Simulation summary

[r2SCAN on HSE06 geometries] 4H-CSi, cobalt at the silicon position (Co_Si), 4H polytype, charge 0, spin 1/2, on the hexagonal site of Si, about Cs symmetry, nucleus: C with 4 Si at 1.87 to 1.89 Å, 4.76 Å from the atom with the most spin (remark: may be spin-contaminated; in a test radical the isotropic part was over 25% off the all-electron value): carbon-13 contact hyperfine coupling = 7.37 MHz, b(¹³C) (where A∥ = a + 2b) = 1.09 MHz